{"formula": "monoclinic beryllium scandium fluoride Be₂ScF₇", "sg": "C2/c", "xc": "PBE0", "calculated least direct gap [eV]": 10.33, "density [g/cm³]": 1.95, "energy above competing phases [meV/atom]": 11}
{"formula": "cubic lithium beryllium fluoride Li₂BeF₄", "sg": "Fd-3m", "xc": "r²SCAN0", "calculated band gap [eV]": 13.1}
{"formula": "triclinic FeCoP₃Se", "sg": "P-1", "xc": "HSE06", "calculated least direct gap [eV]": 1.03}
{"formula": "CsCdP", "sg": "P63/mmc", "xc": "r²SCAN+rVV10", "formation energy [eV/atom]": -0.5}